Simulation summary

HSE06 run on CoAg2Cu3 (P-3m1) (remark: doubtful: the cells may be in different spin or electronic states, so their differences needn't come from the stated change) finished: electronic DOS in a window of about ±0.2 eV centered on the Fermi energy = 0.259 states/eV per atom, spin polarisation of the electronic states near the Fermi level = -13.62 %, maximum local spin moment = 1.919 μ_B
HSE06 run on Au2Ag7Ga2(110) surface (C2/m, monoclinic), 13.9 Å film finished: electronic DOS in a window of about ±0.2 eV centered on the Fermi energy = 0.285 states/eV per atom
optB88-vdW run on AuSn5Sb4 (I4/mmm), (100) surface, 6.4 Å film (remark: doubtful) finished: electronic DOS in a window of about ±0.2 eV centered on the Fermi energy = 0.472 states/eV per atom
PBEsol run on ErCo2Si2 (I4/mmm), (100) surface, 7.6 Å film finished: electronic DOS in a window of about ±0.2 eV centered on the Fermi energy = 1.882 states/eV per atom, spin polarisation of the electronic states near the Fermi level = -64.86 %, maximum local spin moment = 2.597 μ_B
PBEsol run on SnZn2Sb2 (I4cm), (100) surface, 16.6 Å film finished: electronic DOS in a window of about ±0.2 eV centered on the Fermi energy = 0.271 states/eV per atom
AM05 run on NiCu8(001) surface (I4/mmm, tetragonal), 3.6 Å film finished: electronic DOS in a window of about ±0.2 eV centered on the Fermi energy = 0.475 states/eV per atom
PBEsol run on CdSn2As2(11-20) surface (R-3m, rhombohedral), 4.0 Å film finished: electronic DOS in a window of about ±0.2 eV centered on the Fermi energy = 0.448 states/eV per atom
OFR2 run on Sr2ZnGeN (P21/m, monoclinic) finished: electronic DOS in a window of about ±0.2 eV centered on the Fermi energy = 0.550 states/eV per atom
r2SCAN+SOC run on V3Mo(010) surface (Cmcm, orthorhombic), 4.2 Å film finished: electronic DOS in a window of about ±0.2 eV centered on the Fermi energy = 1.528 states/eV per atom
BEEF-vdW run on Ni3AuSb8(0001) surface (R-3, rhombohedral), 3.6 Å film (remark: doubtful) finished: electronic DOS in a window of about ±0.2 eV centered on the Fermi energy = 0.511 states/eV per atom
SCAN+rVV10 run on ZrInSeS (R3m) finished: electronic DOS in a window of about ±0.2 eV centered on the Fermi energy = 0.470 states/eV per atom, average vF = 4.585 10⁵ m/s
optB88-vdW run on Ti3Cu2Al4(001) surface (C2/m, monoclinic), 6.8 Å film finished: electronic DOS in a window of about ±0.2 eV centered on the Fermi energy = 0.785 states/eV per atom
r²SCAN run on Mg2IrAl3(10-10) surface (P63/mmc, hexagonal), 4.5 Å film finished: electronic DOS in a window of about ±0.2 eV centered on the Fermi energy = 0.549 states/eV per atom
vdW-DF run on Nb3V3Pt2 (R32, rhombohedral) finished: electronic DOS in a window of about ±0.2 eV centered on the Fermi energy = 1.494 states/eV per atom
HSE06 run on TaPdZn2 (P4/mmm), (110) surface, 8.1 Å film finished: electronic DOS in a window of about ±0.2 eV centered on the Fermi energy = 0.461 states/eV per atom
HSE06 run on Zr2ZnAl, slab model of the (100) surface, about 11 Å thick ({110} on the underlying tetragonal axes), with Tl for the outermost Al finished: electronic DOS in a window of about ±0.2 eV centered on the Fermi energy = 0.652 states/eV per atom
HSE12 run on Be6NiZn(11-20) surface (R-3m, rhombohedral), 9.2 Å film finished: electronic DOS in a window of about ±0.2 eV centered on the Fermi energy = 0.205 states/eV per atom
r²SCAN run on Pd2AuZn6 (P-62m), (10-10) surface, 6.4 Å film finished: electronic DOS in a window of about ±0.2 eV centered on the Fermi energy = 0.396 states/eV per atom
r2SCAN+SOC run on Ca4Sb2N (I4/mmm, tetragonal) finished: electronic DOS in a window of about ±0.2 eV centered on the Fermi energy = 0.474 states/eV per atom
HSE06 run on Sr2NiH5(100) surface (I4mm, tetragonal), 10.3 Å film finished: electronic DOS in a window of about ±0.2 eV centered on the Fermi energy = 0.310 states/eV per atom
PBEsol run on Ti4Mo(010) surface (P21/m, monoclinic), 4.4 Å film finished: electronic DOS in a window of about ±0.2 eV centered on the Fermi energy = 1.399 states/eV per atom
MGGAC run on LaSb (lanthanum monoantimonide) (P4/mmm, tetragonal) (remark: doubtful) finished: electronic DOS in a window of about ±0.2 eV centered on the Fermi energy = 0.413 states/eV per atom, average vF = 3.934 10⁵ m/s
PBEsol run on Mo2Cr (P-3m1), (0001) surface, 13.2 Å film finished: electronic DOS in a window of about ±0.2 eV centered on the Fermi energy = 0.881 states/eV per atom
r²SCAN run on Au3Cu(100) surface (I4/mmm, tetragonal), 5.9 Å film (remark: doubtful) finished: electronic DOS in a window of about ±0.2 eV centered on the Fermi energy = 0.328 states/eV per atom
HISS run on Y2NO(11-20) surface (R-3m, rhombohedral), 10.2 Å film finished: electronic DOS in a window of about ±0.2 eV centered on the Fermi energy = 0.221 states/eV per atom
PBEsol run on Y6RuSb2(10-10) surface (P-62m, hexagonal), 14.1 Å film finished: electronic DOS in a window of about ±0.2 eV centered on the Fermi energy = 1.005 states/eV per atom
WC run on AlB2 (aluminium diboride), slab model of the (11-20) surface, about 8 Å thick, with Cd for the outermost Al finished: electronic DOS in a window of about ±0.2 eV centered on the Fermi energy = 0.230 states/eV per atom
PBEsol run on RuRh2 (P-3m1, trigonal) finished: electronic DOS in a window of about ±0.2 eV centered on the Fermi energy = 1.067 states/eV per atom, average vF = 5.461 10⁵ m/s
vdW-DF3-opt2 run on MgY2Ga2(100) surface (P4/mbm, tetragonal), 14.6 Å film finished: electronic DOS in a window of about ±0.2 eV centered on the Fermi energy = 0.849 states/eV per atom
LDA run on InSn5(010) surface (Cmmm, orthorhombic), 14.4 Å film (remark: doubtful) finished: electronic DOS in a window of about ±0.2 eV centered on the Fermi energy = 0.462 states/eV per atom
mBEEF run on Cu2SbTe3(010) surface (Cc, monoclinic), 14.7 Å film finished: electronic DOS in a window of about ±0.2 eV centered on the Fermi energy = 0.465 states/eV per atom
vdW-DF2 run on NiCuAl2(110) surface (Fm-3m, cubic), 8.2 Å film (remark: doubtful) finished: electronic DOS in a window of about ±0.2 eV centered on the Fermi energy = 0.361 states/eV per atom